Simulation summary

| Crystal | Symmetry | System | Functional | Remark | Result |
|---|---|---|---|---|---|
| SnSiC3 | R-3m | - | r2SCAN-L | - | computed E_gap 0.00 eV |
| Ag1 La1 Pt1 | P4/nmm | - | PBEsol | - | cell volume per atom 21.9 Å^3/atom |
| Al1 Ru3 Ti4 | Pmmm | - | PBEsol | without LO-TO splitting | maximum zone-center phonon frequency (no LO-TO splitting) 413 cm^-1 |
| Ag1 Li1 O4 Sr2 | P4/mmm | -1.5% uniaxial strain along [001] | HSE06 | without LO-TO splitting | maximum zone-center phonon frequency (no LO-TO splitting) 599 cm^-1 |
| NbVFe | Imma | - | HSEsol | - | cell volume per atom 13.2 Å^3/atom |
| Mg3Sc4Al | P4/mmm | - | MACE-MPA-0 (machine-learned potential) | - | cell volume per atom 22.2 Å^3/atom |
| ordered Ba0.5Sr0.25Ca0.25 | Cmm2 | - | vdW-DF3-opt1 | - | cell volume per atom 50.5 Å^3/atom |
| Cu1 Ir1 Mo1 W1 | Pmmm | - | PBEsol | - | bulk modulus K 291 GPa |
| Sr2LuBiO6 | C2/m | - | AM05 | - | computed E_gap 1.30 eV |
| CsHI2 | I4/mcm | - | MACE-MPA-0 (machine-learned potential) | - | enthalpy of formation -0.94 eV per atom |
| Ga1 In1 S1 Te2 | Cc | -1.5% biaxial strain in the (001) plane | LDA | - | computed minimum direct band gap 0.990 eV |
| Ag1 Al1 Ca1 La1 | P4mm | on the lattice of CaMgLaAg | WC | doubtful | mean density of states in a window of roughly ±0.2 eV centred on E_F 0.724 states/eV per atom; mean carrier speed at the Fermi energy 2.518 10⁵ m/s |
| Al3 As4 Ga2 In1 Sb2 | Cm | - | HISS | - | computed minimum direct band gap 1.190 eV |
| Al1 As4 N1 Sb4 | I-4 | +1% uniaxial strain along [110] | PET-OMAD-S (machine-learned potential) | doubtful: the cells may differ in a second way, such as a distortion that only some of them made, so their differences needn't come from the stated change; without LO-TO splitting | maximum zone-center phonon frequency (no LO-TO splitting) 377 cm^-1 |
| C4 Ca1 N4 Pb1 S4 | C2 | - | PET-OMAD-S (machine-learned potential) | - | cell volume per atom 17.6 Å^3/atom |
| F6 Rb2 Zn1 | Fm-3m | - | HSE06 | - | cell volume per atom 17.6 Å^3/atom |